[r²SCAN] InAuTi (space group R3m): net magnetic moment = 0.00 μB/atom
[r²SCAN] AuAgLa₂O₆ (space group C2/m): net magnetic moment = 0.00 μB/atom
[r²SCAN] Y2Cr3O12 (space group C222): net magnetic moment = 0.00 μB/atom
[r²SCAN] ThPt₂Se₄ (space group P4/mnc): net magnetic moment = 0.00 μB/atom